Computed values

Y5O4F7 (C2, No. 5); r²SCAN shifted to the HSE06 gap; onset of direct absorption at 1 per μm: 7.42 eV; calculated onset above band gap: 0.42 eV; onset of direct absorption at 10 per μm: 7.67 eV; direct absorption at 589 nm: 0.00 per μm; efficiency of an ideal solar cell 0.5 μm thick by direct absorption: 0.0 %
C14H16O2 (P21, No. 4); r²SCAN+rVV10 shifted to the HSE06 gap; onset of direct absorption at 1 per μm: 5.40 eV; calculated onset above band gap: 0.23 eV; onset of direct absorption at 10 per μm: 5.66 eV; direct absorption at 589 nm: 0.00 per μm; efficiency of an ideal solar cell 0.5 μm thick by direct absorption: 0.0 %
francium sodium iron chloride (FrNaFe2Cl8) (C2/m, No. 12); r²SCAN+U+rVV10 shifted to the HSE06 gap; onset of direct absorption at 1 per μm: 3.73 eV; calculated onset above band gap: 0.10 eV; onset of direct absorption at 10 per μm: 3.88 eV; direct absorption at 589 nm: 0.00 per μm; efficiency of an ideal solar cell 0.5 μm thick by direct absorption: 0.5 %
HoNdH2Cl4 (P-6m2, No. 187); r²SCAN+rVV10 shifted to the HSE06 gap (remark: 4f levels left out); onset of direct absorption at 1 per μm: 5.10 eV; calculated onset above band gap: 0.00 eV; onset of direct absorption at 10 per μm: 5.54 eV; direct absorption at 589 nm: 0.00 per μm; efficiency of an ideal solar cell 0.5 μm thick by direct absorption: 0.0 %
potassium sodium chromium bromide (KNa2CrBr6) (R3, No. 146); r²SCAN+U+rVV10 shifted to the HSE06 gap; onset of direct absorption at 1 per μm: 3.35 eV; calculated onset above band gap: 0.06 eV; onset of direct absorption at 10 per μm: 3.57 eV; direct absorption at 589 nm: 0.00 per μm; efficiency of an ideal solar cell 0.5 μm thick by direct absorption: 2.0 %
BaSrZn2O2Te2 (P3m1); r²SCAN shifted to the HSE06 gap; onset of direct absorption at 1 per μm: 3.00 eV; calculated onset above band gap: 0.03 eV; onset of direct absorption at 10 per μm: 3.43 eV; direct absorption at 589 nm: 0.00 per μm; efficiency of an ideal solar cell 0.5 μm thick by direct absorption: 4.5 %
zinc manganese tantalum oxide (Zn2MnTaO6) (P1, No. 1); r²SCAN+U shifted to the HSE06 gap; onset of direct absorption at 1 per μm: 3.07 eV; calculated onset above band gap: 0.33 eV; onset of direct absorption at 10 per μm: 4.06 eV; direct absorption at 589 nm: 0.00 per μm; efficiency of an ideal solar cell 0.5 μm thick by direct absorption: 3.2 %
holmium tungsten oxide (Ho6WO12) (R-3, No. 148); r²SCAN shifted to the HSE06 gap (remark: 4f levels left out); onset of direct absorption at 1 per μm: 4.51 eV; calculated onset above band gap: 0.07 eV; onset of direct absorption at 10 per μm: 5.09 eV; direct absorption at 589 nm: 0.00 per μm; efficiency of an ideal solar cell 0.5 μm thick by direct absorption: 0.0 %